DFT results

According to r2SCAN, an O atom (bonded to 3 In and 1 Ga; 3.66 Å from the defect) at an O vacancy holding one H (charge -1; as H on metal; the missing O was bonded to 1 In, 1 Ga and 1 Zn; nearest metals Zn at 1.6 Å, Ga at 2.0 Å, In at 2.5 Å, Ga at 3.2 Å and Zn at 3.7 Å) in amorphous InGaZnO4 of low density (4.75 g/cm³) (remark: such values missed their lab check; a learned potential made the glass; metals trap two of the electrons, and in HSE06 such forms are almost never as stable as charge +1; the sign means little, as η is near 1) has a ¹⁷O QCC (C_Q) of 2.49 MHz and an EFG tensor asymmetry of 0.91.